Task: estimate the PBE0-D3(BJ)//ωB97X-D3(BJ) result for the gas-phase formation of MoH(O)2Cl and SiH3SiH2Cl from MoO2Cl2 and Si2H6 via ligand exchange (remark: not checked against measurements).
Answer: heat of reaction ΔH at 298 K 45.3 kJ mol⁻¹

Q: What does r2SCAN-D4//ωB97X-D3(BJ) give for the gas-phase dissociative ionization e⁻ + AlMe2(StBu) → AlMe2 + StBu⁺ (rearranged) + 2 e⁻ (remark: not checked against measurements)?
A: The 0 K thermochemical limit for the reaction is 10.06 eV.

Task: estimate the PBE0-D3(BJ)//ωB97X-D3(BJ) result for the reaction Mn(CO)4(g) + e⁻ → Mn(CO)3(g) + CO⁺(g) + 2e⁻ (remark: not checked against measurements; the double hybrid and the other functionals disagree; a ground state's spin is unsure).
Answer: 0 K thermochemical limit for the reaction 15.26 eV

Task: estimate the rev-vdW-DF2 on r2SCAN+rVV10 geometries result for single Na atom on freestanding pristine monolayer GaS (remark: not checked against measurements).
Answer: Eb for penetration through the sheet, from the landing site 2.28 eV

Q: What does r2SCAN+rVV10 give for the reaction SiH(NMe2)3 → Si(NMe2)3* + H* (SiH(NMe2)3 = tris(dimethylamino)silane) at a full inhibitor layer of (dimethylamino)trimethylsilane (bound by SiMe3(NMe2) → SiC5H14N* + ½ H2; 2.0 per nm²) on bare tungsten(110) (simulation cell cross-section 1.48 nm²) (remark: not checked against measurements; from a constrained structure, not a true saddle)?
A: The apparent barrier (transition state vs. separated reactants) is 0.99 eV and the ETS − EIS, with the adsorbed state as initial state (IS) is 1.61 eV.

Task: estimate the PBE0-D3(BJ)/SMD//B3LYP-D4 result for aqueous Ge–H oxidation of Ge, modeled by the cluster GeH(GeH3)(OH)-H, with HO2⁻ as the oxidizing agent (3 extra explicit H2O, [etchant] = 1 M, multistep oxidation pathway) (remark: this method missed its lab check).
Answer: ΔG of the reactant complex vs. separated reactants (25 °C) 10.4 kJ mol⁻¹, free energy ΔG of the reaction intermediate referenced to infinitely separated reactants (adduct, 25 °C) 18.7 kJ mol⁻¹, free energy of the second transition state (formation of the H-O bond with cleavage of the Ge-H and O-O bonds) with respect to the isolated reactants at 25 °C 99.2 kJ mol⁻¹ and ΔGPC relative to isolated reactants (T = 25 °C) -358.0 kJ mol⁻¹

Task: estimate the rev-vdW-DF2//r2SCAN+rVV10 result for the reaction Mo(C6H6)2 → Mo(C6H6)* + C6H6 at a full inhibitor layer of aniline (bound by aniline + OH* → C6H6N* + H2O; 4.5 per nm²), less one molecule per cell, on amorphous Al2O3 with 7.2 OH per nm² (1.11 nm² cell) (remark: not checked against measurements; from a constrained structure, not a true saddle; one patch of a glass that a learned potential made; the constraint may raise the top; the slab has a lower form).
Answer: ETS − EIS, with the adsorbed state as initial state (IS) 5.13 eV

Task: estimate the r2SCAN (VASP) result for substitutional As on the Si site at the (111) intrinsic stacking fault in SiC in No. 216 (net charge +1 e).
Answer: net atomic charge of As from Bader analysis, site nearest the fault plane 1.3 e, closest arsenic–carbon contact at the position nearest the plane of the fault 1.928 Å, off-site shift Δr(As) at the site closest to the fault 0.00 Å, QTAIM charge of As at a site remote from the fault 1.3 e, minimum As–C distance far from the fault plane 1.928 Å and off-center displacement of As far from the fault 0.00 Å

Task: estimate the PBE0-D3(BJ) on r2SCAN+rVV10 geometries result for the reaction Si-O + H2O → Si-OH + H-O of one molecule with one Si-O bond in regular-density glassy SiO2 (structure created by bond switching) (mean from a sample of 3 typical bonds) (remark: barely checked against measurements; the glass is a bond-switching model; probably about 0.2 eV too low, to judge by coupled cluster on molecules; at some sites the attacked bond doesn't fully break; at some sites a higher saddle may lie on the way).
Answer: barrier height ΔE‡ relative to the infinitely separated molecule and glass 1.66 eV and barrier height from the molecule's lowest-energy configuration adjacent to the bond 2.02 eV

Q: What does DFT (r2SCAN) give for an O atom (bonded to 1 In, 1 Ga and 2 Zn; to 2 In and 2 Zn without the defect; 2.26 Å from the defect) at an O vacancy (charge +2; the missing O was bonded to 2 Ga and 1 Zn; nearest metals Zn at 2.3 Å, Ga at 2.5 Å, Ga at 2.7 Å, In at 3.3 Å and Ga at 3.8 Å) in low-density amorphous InGaZnO4 (5.24 g/cm³) (remark: not checked against measurements; a learned potential made the glass; includes a lasting rearrangement of the glass; without the cell's charged background, about 0.2 eV higher per unit of positive charge; with the core hole its sign may differ)?
A: The ΔEB(O 1s, initial state) with respect to the pristine-film O average is 0.30 eV and the ΔEB(O 1s, initial state) with respect to the same site in the defect-free cell is 0.67 eV.

Task: estimate the PBE0-D3(BJ)//ωB97X-D3(BJ) result for the gas-phase dissociative electron attachment e⁻ + SiCl3(Me-amd) → SiCl2(Me-amd) + Cl⁻ (Me-amd: N,N'-dimethylacetamidinato) (remark: not checked against measurements).
Answer: 0 K thermochemical limit for the reaction 0.99 eV

Q: What does r2SCAN+rVV10 give for monoclinic (P21/c) Hf0.5Zr0.5O2 with Ca on 3.12% of the cation sites and compensating vacancies on 1.56% of the O sites (clamped to the polar phase's (001) plane at +2% biaxial strain, in its own lowest orientation, one quasi-random Zr16Hf15CaO63 cell)?
A: The mean qB(Ca) is 1.57 e, the mean qB(Hf) is 2.72 e, the mean qB(Zr) is 2.68 e and the mean qB(O) is -1.35 e.

Task: estimate the RPBE//rev-vdW-DF2 result for CH3NC(CH3)NCH2 adsorbed on Ni(111) (remark: the same calculation in rev-vdW-DF2 missed its lab check on binding energies).
Answer: harmonic Gibbs free energy of adsorption at 10 Pa and 200 °C 0.45 eV, harmonic Gibbs free energy of adsorption at 10 Pa and 300 °C 0.74 eV and harmonic Gibbs free energy of adsorption at 10 Pa and 400 °C 1.03 eV

Q: What does PBEsol on r2SCAN geometries give for amorphous Ta4N5 with one added B atom (seeded in the largest open-volume sites and relaxed, site-averaged) (remark: not checked against measurements; a learned potential made the glass; the glass settled further at some sites)?
A: The E_sol (ref. bulk B) is 0.05 eV.

Task: estimate the DFT (PBEsol) result for Heusler ScCu2In in No. 225 (remark: not checked against measurements).
Answer: squared Drude plasma energy 24.4 eV²

Task: estimate the RPBE on r2SCAN geometries result for Na at an W site in a-W2C (mean across local environments, one per site) (remark: not checked against measurements; a learned potential made the glass; only 2 sites gave a value; sites were chosen for an easy hop of the host's atom).
Answer: binding energy to a neighboring W vacancy (positive = attractive) -0.04 eV

Task: estimate the harmonic transition-state theory on r2SCAN+rVV10//rev-vdW-DF2 result for the reaction MoH2Cp2* → MoHCp2* + H* on Mo(110) precovered with 11.4 O per nm² (1.75 nm² cell) (remark: the same calculation in rev-vdW-DF2 missed its lab check on clean surfaces' barriers; the layer has a lower arrangement that the search missed; the barrier may be far too high, as the path may not begin at the reactant's lowest pose; the layer rearranges into a higher form than its reference, and a lower one may exist; a lower path, on which other bonds change too, may exist; may be too fast, as any rise to the separated fragments isn't counted).
Answer: log10 of the rate constant of the forward reaction in s⁻¹ at 200 °C -5.5, log10 of the rate constant of the forward reaction in s⁻¹ at 300 °C -2.1, log10 of the rate constant of the forward reaction in s⁻¹ at 400 °C 0.3 and log10 of the unblocked reaction probability per gas-surface encounter at 300 °C (no blocking by the layer) -0.7

Q: What does DFT (r2SCAN) give for an O atom (bonded to 2 Ga and 1 Zn; 3.72 Å from the defect) at an O vacancy (charge 0; the missing O was bonded to 1 In, 1 Ga and 2 Zn; nearest metals Zn at 1.8 Å, Ga at 2.1 Å, In at 2.5 Å, Zn at 2.6 Å and Zn at 2.9 Å) in amorphous multicomponent oxide with In, Ga and Zn cations in a mole ratio of 1:1:2 (remark: not checked against measurements; a learned potential made the glass; with the core hole its sign may differ)?
A: The ΔEB(O 1s, initial state) with respect to the pristine-film O average is -0.32 eV and the ΔEB(O 1s, initial state) with respect to the same site in the defect-free cell is -0.17 eV.

Q: What does PBE0-D3(BJ) on r2SCAN+rVV10 geometries give for the reaction Hf-O + HCl → Hf-Cl + H-O of one molecule with one Hf-O bond in a-HfO2 (for a single typical 2.12 Å bond, target Hf 6-fold coordinated by O, leaving O 4-fold by Hf at 89°, 102° and 137° to the bond) (remark: a learned potential made the glass)?
A: The calculated band gap Eg at Γ of the pristine host (no molecule present) is 6.33 eV.

Task: estimate the PBEsol on HSE06 geometries result for a vacancy of B next to a vacancy of N in BN in F-43m (charge +2, spin 1, about C3v symmetry, nucleus: B with 4 N at 1.53 to 1.58 Å, 1.53 Å from the atom with the most spin, mean of 3 alike) (remark: the sign means little, as η is near 1).
Answer: ¹¹B nuclear quadrupole coupling eQV_zz/h 0.33 MHz

Q: What does rev-vdW-DF2 give for CH3CH2C* dissociation to CH3CHC* + H* over ε-TaN(10-11) with N termination (remark: the barrier may be too low, as DFT didn't follow the whole path)?
A: The transition-state C–H bond length for the bond being broken is 1.86 Å, the absolute value of the transition-state imaginary frequency, frozen slab is 358 cm-1, the net QTAIM charge on the adsorbate in the transition state is -1.24 e and the zero-point vibrational energy correction to the forward reaction barrier is -0.12 eV.

Task: estimate the B3LYP-D4/C-PCM with no outer waters result for the aqueous species C5H8O2 (singlet, protonated at C; ligand, in any protonation state: acetylacetonate).
Answer: ZPE correction 316.0 kJ mol⁻¹

Task: estimate the rev-vdW-DF2 result for the reaction SiCl2SiCl3* → SiCl3* + SiCl2* on Si-terminated TaSi2(10-12).
Answer: transition-state Si–Si bond length for the bond being broken 2.54 Å, absolute value of the transition-state imaginary frequency, frozen slab 56 cm-1, net QTAIM charge on the adsorbate in the transition state -0.70 e and zero-point vibrational energy correction to the forward reaction barrier -0.03 eV

Task: estimate the CCSD(T)//ωB97X-D3(BJ) result for the gas-phase dissociative electron attachment e⁻ + MgCl(OMe) → Mg(OMe) + Cl⁻ (remark: not checked against measurements).
Answer: 0 K thermochemical limit for the reaction 1.27 eV